Simulation summary

PBEsol gives randomly placed W vacancies in W2N (I41/amd) (6.2 per 100 lattice sites, or 9% of the W sites) a shortest distance from N to the nearest N of 2.59 Å, a shortest distance from N to the nearest W of 1.92 Å and a shortest distance from W to the nearest W of 2.59 Å.